DFT results

With HSE03, we obtain for SnTe2 (C2/m) a density of states within about 0.4 eV of the Fermi energy of 0.530 states/eV per atom.

Calculations on PbBiPO5 (P-1) with r2SCAN meta-GGA yield a ΔHf of -1.9 eV atom⁻¹.

Calculations on F_O in Ba2RuFeO6 (Fm-3m) (1/24 substitution) with r2SCAN meta-GGA (remark: not the ground state; doubtful) yield a density of states within about 0.4 eV of the Fermi energy of 0.165 states/eV per atom, a DOS spin polarization near EF of -33.11 % and a maximum atom-resolved spin moment of 3.939 Bohr magnetons.

With DFT-LDA, we obtain for the (010) surface of SiC (Amm2) (6.3 Å thin film) a WF of 4.7 eV. When SiC (phase not stated) is measured, the work function is 3.5 eV (apparent (Richardson) work function, thermionic emission).

Calculations on Y2Pd2In (P4/mbm) with DFT (PBEsol) yield a density of states within about 0.4 eV of the Fermi energy of 0.590 states/eV per atom.

Calculations on Se substituting for Te (3-fold site) in KHTe (P1) (25% Se) with DFT (PBEsol) yield a length of lattice vector a of 5.591 Å, a b-axis lattice constant of 5.476 Å, a cell length c of 5.968 Å and a mean distance between the dopant and its 3 nearest neighbours of 2.910 Å.

Calculations on the (001) surface of Ni8InSn2 (Immm) (16.4 Å film) with OFR2 (remark: doubtful: it includes the strain energy of another functional's geometry) yield a specific surface energy of 2.0 J/m².

With r2SCAN meta-GGA, we obtain for ordered KHfBr0.5Cl2.5 (Amm2) a density ρ of 4.305 g/cc, an average nearest-neighbor distance of 2.779 Å, a length of lattice vector a of 5.384 Å, a b-axis lattice constant of 7.432 Å, a cell length c of 13.35 Å and an average distance d_avg from Cl to the 2 nearest atoms of 2.621 Å.